First-principles data

Sn<sub>3</sub>GeS<sub>4</sub> in R3, No. 146, gap: HSE06, wavelength: 1000, thickness: 500
functional: r²SCAN with independent particles and HSE06's gap, at 1000 nm
refractive index at 1000 nm, if that lies below the direct gap: 3.38
birefringence at 1000 nm, if that lies below the direct gap: 0.038